DFT results

formula  case  theory  remark  result
4H-SiC  migration of the Fe interstitial, neutral, unpaired electrons: 2  CCSD(T) embedded in RPA+  this method missed its lab check  ΔE$_m$ for migration in the (0 0 1) plane 2.33 eV
zircon-type HfSiO$_4$  migration of the N interstitial, +3 charge state  RPA+ on HSE06's orbitals  this method missed its lab check  migration barrier in all three dimensions 2.57 eV
ordered zinc-blende Si$_{0.5}$Ge$_{0.5}$  migration of the B interstitial, -1 charge state  RPA+ on r2SCAN's orbitals  -  migration barrier in all three dimensions 0.76 eV
hexagonal BN  migration of the Ti interstitial, +2 charge state, unpaired electrons: 2  r2SCAN meta-GGA  this method missed its lab check  ΔE$_m$ for migration in the (0 0 1) plane 0.90 eV